Crystal, Case, Method, Remark, Change in specific resistance relative to the clean grain boundary [fΩ m²], Resistance-area product [fΩ m²], Mean electron reflection probability [%], Conductance per area from the Landauer formula [×10¹⁵ S/m²]
nitrogen as an impurity at the Σ = 11 (113) symmetrical tilt boundary about [1-10] in b.c.c. molybdenum, "interstitial site, solute coverage 3.04 atoms/nm²", r²SCAN + Landauer transport, this method missed its lab check on pure metals' clean boundaries; may not be converged, 0.074, 0.931, 53.2, 0.5711
S at the Σ17 (410)[001] symmetric tilt grain boundary in fcc Cu, "substitutional solute on the Cu site, 1.26 atoms nm⁻²", LAK + Landauer transport, the same calculation in r2SCAN missed its lab check on pure metals' clean boundaries; may not be converged, 0.16, 0.294, 25.0, 0.8500
Ta impurity at the hcp Ru (10-11)[1-210] symmetric tilt GB, "substitutional solute on the Ru site, 1.52 atoms nm⁻²", r²SCAN + Landauer transport, this method missed its lab check on pure metals' clean boundaries; may not be converged, 0.074, 0.358, 36.8, 1.027